Simulation summary

Crystal  Space group  Case  Theory  Result
ditungsten boride  I4/mcm, No. 140  neutral B-site vacancy (VB), supercell of 24 atoms  DFT (PBEsol)  density of states within about 0.4 eV of the Fermi level 0.538 states/eV per atom
VTaSe4  P-6m2  neutral Se vacancy (next to 3 V), 24-atom cell  PBE+D3(BJ)  density of states within about 0.4 eV of the Fermi level 0.617 states/eV per atom; net spin moment of the cell 0.007 μB; largest spin moment on one atom 0.001 μB